t-phase (P42/nmc) HfO2 with Al and Ce dopants on 12.5% and 6.25% of the cation sites and compensating vacancies on 3.12% of the O sublattice, fully relaxed, single Hf26Al4Ce2O62 SQS; r²SCAN (remark: the same calculation in r2SCAN+rVV10 missed its lab check; the tetragonal cell is distorted, and is tetragonal only on average); mean strain-clamped static permittivity, electronic plus ionic 28.8; minimum principal value of the static relative permittivity tensor at fixed strain 20.1; intermediate principal static dielectric constant at constant strain 27.7; greatest principal value of the static relative permittivity tensor at zero strain change 38.7
P21/c monoclinic phase of HfO2 with Si dopants occupying 6.25% of cation sites, εxx = εyy = 0% referred to the polar phase's (001) plane, this phase's own lowest-energy orientation, one SQS realization, Hf30Si2O64; r2SCAN+rVV10 (remark: not checked against measurements); mean strain-clamped static permittivity, electronic plus ionic 17.2; static relative permittivity perpendicular to the film, strain fixed, long and twofold axes in-plane 20.1; mean high-frequency relative permittivity 4.50; minimum principal value of the static relative permittivity tensor at fixed strain 14.5; intermediate principal static dielectric constant at constant strain 16.8; greatest principal value of the static relative permittivity tensor at zero strain change 20.2